gas-phase abstraction from NiCl2 by atomic hydrogen to form NiCl and HCl | ωB97X-D3(BJ) | entropy of activation at 298 K and 1 bar (doublet pathway, from separated reactants) -92.3 J/(mol K) | ΔZPVE from the separated reactants to the doublet TS 12.5 kJ/mol
the gas-phase ligand exchange SiH2I2 + BH3 → SiH3I + BH2I | PW6B95-D3(BJ)//ωB97X-D3(BJ) (remark: not checked against measurements) | activation enthalpy at 298 K relative to the separated reactants on the singlet surface 22.8 kJ/mol